Simulation summary

4H-SiC (P63mc) doped with tellurium to 3.0×10²¹ cm⁻³ (6.25% of the silicon sites) (ordered array of neutral impurities on quasi-cubic (k) sites, 4 nearest-neighbor C, pure host's r2SCAN lattice, local symmetry C<sub>1h</sub>, spin-orbit coupling neglected) was studied in r²SCAN (remark: not checked against measurements; its carriers are neither clearly free nor bound; the conduction band edge is ill-defined), where its shift on doping of the fourth-lowest level into which the conduction band edge splits equals 0.051 eV and its spectral weight of the fourth-lowest level into which the conduction band edge splits equals 19 %.

Within HSE06 ΔSCF on r2SCAN geometries, a Zn atom (neighbours O at 1.85, 1.96 and 2.03 Å; H at 1.71 Å; nearest metal Zn at 2.50 Å; 1.71 Å from the defect) at an O vacancy holding two H (charge 0; as two H on metals; the missing O was bonded to 1 In and 3 Zn; nearest metals Zn at 1.9 Å, In at 2.0 Å, Zn at 2.1 Å, Zn at 2.9 Å and Zn at 3.1 Å) in low-density amorphous structure of InGaZnO<sub>4</sub> at 4.75 grams per cubic centimetre (remark: not checked against measurements; a learned potential made the glass) is found to have a Zn 2p XPS binding energy shift vs. the mean over Zn atoms in the defect-free film of -0.54 eV.

The growth-type intrinsic stacking fault (I1) on (0001) in CdSe (cadmium(II) selenide) (P6<sub>3</sub>mc) was studied in r²SCAN, where its normal displacement across the fault (positive for expansion) equals 0.003 angstrom and its potential energy offset for electrons across the fault, cation-face side minus anion-face side equals -0.027 eV.

Within harmonic transition-state theory on r2SCAN+rVV10//rev-vdW-DF2, the reaction CH3CH(CH2)NCHCNC(CH2)CH2* → CH3CH(CH)NCHCNC(CH2)CH2* + H* on Ni(111) (remark: the same calculation in rev-vdW-DF2 missed its lab check on barriers; its magnetic state may differ from rev-vdW-DF2's) is found to have a log10(k<sub>1</sub>/s⁻¹), forward step, T = 200 °C of 9.8, a log10(k<sub>1</sub>/s⁻¹), forward step, T = 300 °C of 10.4, a log10(k<sub>1</sub>/s⁻¹), forward step, T = 400 °C of 10.9 and a log10 of the reverse rate coefficient in s⁻¹ per surface site at 300 °C, for unit coverages of the reacting species of 8.3.

the gas-phase ligand exchange PtCl2(CO)2 + AlH(CH3)2 → PtHCl(CO)2 + Al(CH3)2Cl was studied in ωB97X-D3(BJ), where its distance between the Pt and Cl atoms of the reacting bond in the first reactant equals 2.28 angstrom, its MBO(Pt–Cl) for the reacting bond in the first reactant equals 0.81, its Pt partial charge in the first reactant (Hirshfeld scheme) equals 0.33 e, its reacting Al-H bond distance in reactant 2 equals 1.59 angstrom, its Mayer bond order of the reacting Al-H bond in the second reactant equals 0.94 and its Hirshfeld atomic charge q(Al) in the second reactant equals 0.55 e.

Within harmonic transition-state theory on r2SCAN+rVV10//rev-vdW-DF2, the elementary step CHCCHC(C)CHC* + * → CCHC(C)CHC* + CH* on Ru(10-11) (remark: the same calculation in rev-vdW-DF2 missed its lab check on barriers) is found to have a log10(k<sub>1</sub>/s⁻¹), forward step, T = 200 °C of 6.4, a log10(k<sub>1</sub>/s⁻¹), forward step, T = 300 °C of 7.5, a log10(k<sub>1</sub>/s⁻¹), forward step, T = 400 °C of 8.3 and a log10 of the reverse rate coefficient in s⁻¹ per surface site at 300 °C, for unit coverages of the reacting species of -2.4.

Within r2SCAN ΔSCF on HSE06 geometries, a Si atom (bonded to 2 O at 1.63 Å, 1 S at 2.12 Å and 1 Si at 2.31 Å; bonded to the added S; 0.1 Å into the Si from the interface) at a regular Si-Si bond with added S (charge 0; 1.5 Å into the Si from the interface) in a stack of structural model 3 of SiO<sub>2</sub> on (001)-oriented Si (remark: atoms' shifts narrowly missed their lab check; one small model of the interface; the frozen core made Si's shifts 12% too large in test molecules) is found to have a ΔBE(Si 2p) vs. the interior mean of defect-free Si of 2.41 eV.

The etch step (*Si)2GeCl2 + Cl(g) → (*Si)GeCl3 + *Si• (Cl• breaking the Ge-Si back bond, from the Ge side; once the site has reacted with 1 Cl2) on Si<sub>0.5</sub>Ge<sub>0.5</sub>(100)-(2×1), with one Cl on each dimer atom (Ge site with initial d(Ge–Cl) = 2.14, 2.24 Å and d(Ge–Si) = 2.37, 2.46 Å, 1.22 nm² supercell) was studied in r2SCAN+rVV10 (remark: includes the strain of a crowded layer; its electronic state is in doubt; one random arrangement of the alloy; the etchant has already bound at the start; the saddle may be that of another motion), where its ΔZPE from the path's initial state to the transition state equals -0.01 eV.

Within TASK on r2SCAN geometries, the P-4m2 phase of Si<sub>3</sub>Ge in which antimony substitutes for 12.5% of the germanium atoms (1.5×10²¹ dopants per cm³) (non-SOC calculation, ordered alloy host at its undoped r2SCAN lattice constants, periodic neutral impurity array) (remark: not checked against measurements) is found to have a no. of mobile electrons per dopant atom of 1.

The complex formed by a substitutional tellurium atom and a substitutional carbon atom (Te<sub>Si</sub>–C<sub>Si</sub>) in diamond cubic elemental silicon (Fd-3m) (charge 0, atom: Te with 3 Si at 2.58 Å and 1 C at 3.06 Å, part of the defect) was studied in HSE06 ΔSCF on r2SCAN geometries (remark: such values missed their lab check, which had only other elements; one k-point can split like atoms by about 0.3 eV), where its Te 3d binding energy minus that of tellurium substituting for silicon in charge state +2 equals -1.37 eV.

Within r2SCAN-D4/SMD//B3LYP-D4 with no outer waters, the aqueous conversion of [Zr(C2H4NO2)(OH)3(H2O)] (distorted octahedral, singlet, ligand bound by 1 amine N and 1 carboxyl O) to [Zr(C2H5NO2)(OH)4(H2O)] (octahedral, singlet, ligand bound by 1 carboxyl O, protonated at amine N) (balanced by liquid water; ligand, in any protonation state: glycinate) (remark: not checked against measurements) is found to have a standard Gibbs free energy change at 25 °C of 12.1 kJ/mol.

Within r2SCAN on r2SCAN+rVV10 geometries, a cubic-derived (Fm-3m) ZrO<sub>2</sub> (111) film with 5 layers of metal ions and vacuum on both sides (in-plane lattice relaxed, with areas as cut, bare, held to its symmetry) (remark: not checked against measurements) is found to have an energy of the uncleaved crystal above the bulk monoclinic phase (space group P21/c) of 167.6 meV per cation.